Computed values

According to HSE, beryllium at the zirconium position (Be_Zr) in zircon-type ZrSiO₄ (using elemental reference phases for the atomic chemical potentials) (remark: a hybrid suits this metal reservoir poorly; not checked against measurements) has an E_form (E_F at midgap) of 7.11 eV, a thermodynamically stable charge state at E_F = E_VBM + E_g/2 of -2 e, a formation energy at the VBM for charge state +3 of 8.04 eV, a formation energy at the VBM for charge state +2 of 8.25 eV, a formation energy at the VBM for charge state 0 of 10.54 eV and a formation energy at the VBM for charge state -2 of 13.57 eV.
At the r2SCAN with HSE06 band edges level, bismuth at the tantalum position (Bi_Ta) in anosovite-type Ta₃N₅ (4c site, 6 nitrogen neighbours, average distance 2.08 Å, chemical potentials fixed at the pure-element values) (remark: not checked against measurements) shows an E_form (E_F at midgap) of 7.55 eV and a thermodynamically stable charge state at E_F = E_VBM + E_g/2 of 0.00 e.
According to rev-vdW-DF2 with HSE06 band edges, zirconium at the cadmium position (Zr_Cd) in ordered Mg₀.₇₅Cd₀.₂₅Te [P4̄3m, #215] (chemically ordered alloy, elemental reservoirs (Δμ_i = 0 for all species)) (remark: not checked against measurements) has an E_form (E_F at midgap) of 0.78 eV and a thermodynamically stable charge state at E_F = E_VBM + E_g/2 of 1 e.
According to r2SCAN+rVV10 with HSE06 band edges, vanadium at the antimony position in stibnite Sb₂S₃ [Pnma, #62] (4c site, 5 sulfur neighbours, average distance 2.70 Å, chemical potentials fixed at the pure-element values) (remark: not checked against measurements) has an E_form (E_F at midgap) of -1.46 eV and a thermodynamically stable charge state at E_F = E_VBM + E_g/2 of 0.00 e.
According to r2SCAN with HSE06 band edges, potassium at the gallium position (K_Ga) in ordered Ga₀.₈₇₅Al₀.₁₂₅As [F4̄3m, #216] (ordered alloy, Wyckoff 24g, coordinated by 4 As at an average 2.46 Å, chemical potentials set to the elemental phases (all Δμ = 0)) (remark: not converged with the cell's size; not checked against measurements) has an E_form (E_F at midgap) of 3.23 eV and a thermodynamically stable charge state at E_F = E_VBM + E_g/2 of -1 e.
At the rev-vdW-DF2 with HSE06 band edges level, copper at the magnesium position (Cu_Mg) in ordered Mg₀.₅Zn₀.₅O [Pmc2₁, #26] (chemically ordered alloy, elemental reservoirs (Δμ_i = 0 for all species)) (remark: not checked against measurements) shows an E_form (E_F at midgap) of 5.15 eV and a thermodynamically stable charge state at E_F = E_VBM + E_g/2 of 0.00 e.
According to rev-vdW-DF2 with HSE06 band edges, barium at the silicon position (Ba_Si) in HfSiO₄ [I4₁/amd, #141] (using elemental reference phases for the atomic chemical potentials) (remark: not converged with the cell's size; not checked against measurements) has an E_form (E_F at midgap) of 8.31 eV and a thermodynamically stable charge state at E_F = E_VBM + E_g/2 of -2 e.
At the r2SCAN+rVV10 with HSE06 band edges level, iridium at the gallium position (Ir_Ga) in ordered Ga₀.₅Al₀.₅Sb [P4̄m2, #115] (chemically ordered alloy, elemental reservoirs (Δμ_i = 0 for all species)) (remark: a lower state may be missing; not checked against measurements) shows an E_form (E_F at midgap) of 2.28 eV and a thermodynamically stable charge state at E_F = E_VBM + E_g/2 of 0.00 e.
According to HSE, the zinc interstitial (Znᵢ) in ordered Ga₀.₇₅Al₀.₂₅P [P4̄3m, #215] (chemically ordered alloy, elemental reservoirs (Δμ_i = 0 for all species)) (remark: a lower state may be missing; not checked against measurements) has an E_form (E_F at midgap) of 2.57 eV, a thermodynamically stable charge state at E_F = E_VBM + E_g/2 of 2 e and a formation energy at the VBM for charge state +2 of 0.29 eV.
According to rev-vdW-DF2 with HSE06 band edges, the copper interstitial (Cuᵢ) in cubic CdTe (using elemental reference phases for the atomic chemical potentials) (remark: a lower state may be missing; not checked against measurements) has an E_form (E_F at midgap) of 0.94 eV and a thermodynamically stable charge state at E_F = E_VBM + E_g/2 of 1 e.
At the rev-vdW-DF2 with HSE06 band edges level, manganese at the indium position (Mn_In) in ordered In₀.₅Al₀.₅P [P4̄m2, #115] (using elemental reference phases for the atomic chemical potentials) (remark: not checked against measurements) shows an E_form (E_F at midgap) of 0.55 eV and a thermodynamically stable charge state at E_F = E_VBM + E_g/2 of -1 e.
According to r2SCAN+rVV10 with HSE06 band edges, the gold interstitial (Auᵢ) in wurtzite CdS (using elemental reference phases for the atomic chemical potentials) (remark: a lower state may be missing; not checked against measurements) has an E_form (E_F at midgap) of 1.12 eV and a thermodynamically stable charge state at E_F = E_VBM + E_g/2 of 1 e.
At the rev-vdW-DF2 with HSE06 band edges level, palladium at the yttrium position (Pd_Y) in rhombohedral YOF [R3̄m, #166] (using elemental reference phases for the atomic chemical potentials) (remark: not checked against measurements) shows an E_form (E_F at midgap) of 9.30 eV and a thermodynamically stable charge state at E_F = E_VBM + E_g/2 of -1 e.
According to HSE, bromine at the oxygen position (Br_O) in rhombohedral BaTiO₃ (using elemental reference phases for the atomic chemical potentials) (remark: not checked against measurements) has an E_form (E_F at midgap) of 3.78 eV, a thermodynamically stable charge state at E_F = E_VBM + E_g/2 of 1 e, a formation energy at the VBM for charge state +1 of 1.71 eV and a formation energy at the VBM for charge state 0 of 5.67 eV.
At the r2SCAN+rVV10 with HSE06 band edges level, platinum at the arsenic position (Pt_As) in alpha-As₂Te₃ (4i site, CN = 6 (Te), d_avg = 2.87 Å, each μ equal to that of the pure element) (remark: not checked against measurements) shows an E_form (E_F at midgap) of -0.86 eV and a thermodynamically stable charge state at E_F = E_VBM + E_g/2 of 1 e.
At the r2SCAN+rVV10 with HSE06 band edges level, the nickel interstitial (Niᵢ) in antimonselite (Sb₂Se₃) (using elemental reference phases for the atomic chemical potentials) (remark: a lower state may be missing; not checked against measurements) shows an E_form (E_F at midgap) of 0.51 eV and a thermodynamically stable charge state at E_F = E_VBM + E_g/2 of 0.00 e.
According to r2SCAN with HSE06 band edges + a polaron self-interaction correction, Li on Al's site in zinc-blende AlP [F-43m] (with the pure elements as reservoirs) (remark: not checked against measurements) has an E_form (E_F at midgap) of 2.45 eV and a thermodynamically stable charge state at E_F = E_VBM + E_g/2 of -1 e.
At the r2SCAN+rVV10 with HSE06 band edges level, scandium at the aluminum position (Sc_Al) in ordered In₀.₇₅Al₀.₂₅As [P4̄3m, #215] (chemically ordered alloy, elemental reservoirs (Δμ_i = 0 for all species)) (remark: not checked against measurements) shows an E_form (E_F at midgap) of -0.79 eV and a thermodynamically stable charge state at E_F = E_VBM + E_g/2 of 0.00 e.
At the r2SCAN with HSE06 band edges level, the oxygen interstitial (Oᵢ) in ordered AlSb₀.₁₂₅As₀.₈₇₅ [F4̄3m, #216] (chemically ordered alloy, elemental reservoirs (Δμ_i = 0 for all species)) (remark: a lower state may be missing; not checked against measurements) shows an E_form (E_F at midgap) of -2.34 eV and a thermodynamically stable charge state at E_F = E_VBM + E_g/2 of -2 e.
According to rev-vdW-DF2 with HSE06 band edges, bromine at the oxygen position (Br_O) in Y₃Al₅O₁₂ garnet (using elemental reference phases for the atomic chemical potentials) (remark: not checked against measurements) has an E_form (E_F at midgap) of 5.88 eV and a thermodynamically stable charge state at E_F = E_VBM + E_g/2 of 1 e.
At the HSE level, gold at the aluminum position (Au_Al) in ordered Ga₀.₂₅Al₀.₇₅P [P4̄3m, #215] (chemically ordered alloy, elemental reservoirs (Δμ_i = 0 for all species)) (remark: not checked against measurements) shows an E_form (E_F at midgap) of 3.13 eV, a thermodynamically stable charge state at E_F = E_VBM + E_g/2 of -1 e, a formation energy at the VBM for charge state +1 of 3.12 eV, a formation energy at the VBM for charge state 0 of 3.36 eV, a formation energy at the VBM for charge state -1 of 4.29 eV and a formation energy at the VBM for charge state -2 of 5.68 eV.
According to r2SCAN+rVV10 with HSE06 band edges, bromine at the tellurium position (Br_Te) in rhombohedral Bi₂Te₃ [R3̄m, #166] (site 3a, first shell 6 × Bi at 3.27 Å on average, μ_i = μ_i(elemental)) (remark: not checked against measurements) has an E_form (E_F at midgap) of -0.69 eV and a thermodynamically stable charge state at E_F = E_VBM + E_g/2 of 1 e.
At the HSE level, Si on N's site in Al7BN8 [Cm] (an ordered alloy, on the 2a site with 1 B + 3 Al neighbours at a mean 1.83 Å, with the pure elements as reservoirs) (remark: not checked against measurements) shows an E_form (E_F at midgap) of 7.97 eV, a thermodynamically stable charge state at E_F = E_VBM + E_g/2 of 3 e, a formation energy at the VBM for charge state +4 of -1.66 eV, a formation energy at the VBM for charge state +3 of 0.40 eV, a formation energy at the VBM for charge state 0 of 8.03 eV and a formation energy at the VBM for charge state -1 of 11.10 eV.
According to r2SCAN with HSE06 band edges, tin at the zinc position (Sn_Zn) in zinc blende ZnS (using elemental reference phases for the atomic chemical potentials) (remark: not checked against measurements) has an E_form (E_F at midgap) of 2.64 eV and a thermodynamically stable charge state at E_F = E_VBM + E_g/2 of 1 e.
At the r2SCAN with HSE06 band edges level, gold at the lithium position (Au_Li) in ferroelectric LiTaO₃ (using elemental reference phases for the atomic chemical potentials) (remark: not checked against measurements) shows an E_form (E_F at midgap) of 5.92 eV and a thermodynamically stable charge state at E_F = E_VBM + E_g/2 of 0.00 e.
According to r2SCAN with HSE06 band edges, the platinum interstitial (Ptᵢ) in ordered In₀.₂₅Al₀.₇₅P [P4̄3m, #215] (chemically ordered alloy, elemental reservoirs (Δμ_i = 0 for all species)) (remark: a lower state may be missing; not checked against measurements) has an E_form (E_F at midgap) of 1.37 eV and a thermodynamically stable charge state at E_F = E_VBM + E_g/2 of 0.00 e.
According to rev-vdW-DF2 with HSE06 band edges, the palladium interstitial (Pdᵢ) in 2H-MoTe₂ (using elemental reference phases for the atomic chemical potentials) (remark: a lower state may be missing; not checked against measurements) has an E_form (E_F at midgap) of 0.77 eV and a thermodynamically stable charge state at E_F = E_VBM + E_g/2 of 0.00 e.
At the rev-vdW-DF2 with HSE06 band edges level, Be on Ge's site in Ge4Se3S [P-1] (an ordered alloy, on the 2i site with 1 S + 2 Se neighbours at a mean 2.53 Å, with the pure elements as reservoirs) (remark: a lower state may be missing; not checked against measurements) shows an E_form (E_F at midgap) of -0.37 eV and a thermodynamically stable charge state at E_F = E_VBM + E_g/2 of 0.00 e.
At the r2SCAN with HSE06 band edges level, beryllium at the calcium position (Be_Ca) in CaF₂ [Fm3̄m, #225] (using elemental reference phases for the atomic chemical potentials) (remark: not checked against measurements) shows an E_form (E_F at midgap) of 3.94 eV and a thermodynamically stable charge state at E_F = E_VBM + E_g/2 of 0.00 e.
According to HSE, erbium at the zinc position (Er_Zn) in ordered Mg₀.₅Zn₀.₅Se [P4̄m2, #115] (chemically ordered alloy, elemental reservoirs (Δμ_i = 0 for all species)) (remark: the guest's 4f shell is frozen; not checked against measurements) has an E_form (E_F at midgap) of -1.95 eV, a thermodynamically stable charge state at E_F = E_VBM + E_g/2 of 1 e and a formation energy at the VBM for charge state +1 of -3.42 eV.
According to HSE, K on Zr's site in PbZrO3 [Pbam] (with the pure elements as reservoirs) (remark: a hybrid suits this metal reservoir poorly; not checked against measurements) has an E_form (E_F at midgap) of 7.64 eV, a thermodynamically stable charge state at E_F = E_VBM + E_g/2 of -3 e, a formation energy at the VBM for charge state -1 of 11.72 eV and a formation energy at the VBM for charge state -3 of 13.53 eV.
At the r2SCAN with HSE06 band edges level, manganese at the tungsten position (Mn_W) in WO₃ [P2₁/c, #14] (using elemental reference phases for the atomic chemical potentials) (remark: not checked against measurements) shows an E_form (E_F at midgap) of 5.24 eV and a thermodynamically stable charge state at E_F = E_VBM + E_g/2 of -2 e.